{"compound": "CH2NH* → CH2N* + H* on the Mo/N-terminated β-Mo2N(001) surface", "method": "rev-vdW-DF2", "remark": "this method missed its lab check", "forward activation barrier from the adsorbed reactant [eV]": 1.23, "E_TS relative to the gas-phase reactant [eV]": -1.30}